According to DD-RSH-CAM, the Mn$_{\mathrm{i}}$ defect in cubic O$_{3}$Y$_{2}$ (space group Ia$\bar{3}$, cubic) has a shortest Mn–O bond length, q = +4 of 1.91 angstrom, a shortest Mn–O bond length, q = +3 of 1.93 angstrom, a shortest Mn–O bond length, q = +2 of 1.96 angstrom, a shortest Mn–O bond length, q = +1 of 1.95 angstrom, a shortest Mn–O bond length, q = 0 of 1.93 angstrom and a shortest Mn–O bond length, q = -1 of 1.85 angstrom.